First-principles data

[SevenNet-0 (machine-learned potential)] Zr2AgNi3In2 (space group P-4m2) (remark: doubtful: it relaxed to a cell whose proportions differ from the given one's by over 8%): formation energy from the elements = -0.33 eV per atom
[DFT (PBEsol)] BaSr3Ce2O6 (space group C2): electron spin polarization in an energy window around EF = 56.35 %, maximum site-projected spin moment = 0.834 Bohr magnetons
[r2SCAN meta-GGA] Pb6S5Se (space group C2/m, #12), -0.8% strain applied along the [100] axis: cell volume per atom = 27.1 Å³/atom
[TASK] Zr4CrN5 (space group R-3m, #166), +3.6% strain applied along the [0001] axis: calculated band gap = 0.00 eV
[RPA@r²SCAN] TaRh (space group Pmma): formation energy from the elements = -0.46 eV per atom
[PET-OMat-S (machine-learned potential)] CsRbCu2SbP (space group P-3m1): arithmetic mean of the Voigt and Reuss shear moduli = 6.82 GPa, isotropic Young's modulus in the Voigt–Reuss–Hill (VRH) scheme = 19.05 GPa, elastic stiffness coefficient c11 = 59.00 GPa, elastic stiffness coefficient c12 = 55.50 GPa, elastic stiffness coefficient c13 = 8.64 GPa, elastic stiffness coefficient c33 = 40.67 GPa
[r²SCAN+SOC] cubic perovskite SrTaO3 (space group Pm-3m, #221), biaxially strained by +3% in the (110) plane: calculated band gap = 0.00 eV
[rev-vdW-DF2] ReMoVSe5Te (space group Cm, #8), shear strain of +5.4% between the [010] and [100] directions: calculated band gap = 0.57 eV
[PET-OMat-S (machine-learned potential)] CsCrSO6 (space group P312, #149): elastic stiffness coefficient c44 = 12.00 GPa, Poisson's ratio (Hill) = 0.339, longitudinal wave velocity of the polycrystalline aggregate = 4.778 km/s, vt (polycrystal) = 2.360 km/s, θD^el = 319.4 K
[rVV10] C6N4 (space group P-43m): formation energy from the elements = 0.34 eV per atom
[DFT-LDA] Ag7Cu (space group Fm-3m, #225): Poisson's ratio (Hill) = 0.353, longitudinal wave velocity of the polycrystalline aggregate = 4.348 km/s, vt (polycrystal) = 2.071 km/s, θD^el = 277.9 K
[r2SCAN meta-GGA] La2Pd4Al3Si (space group P-4m2, #115): cell volume per atom = 19.4 Å³/atom